Computed values

K2NaGaAs2 (potassium sodium gallium arsenide) (Ibam); HSEsol; theoretical band gap 1.60 eV
LaYF6 (lanthanum yttrium fluoride) (Pmn21); DFT-r2SCAN; theoretical band gap 7.18 eV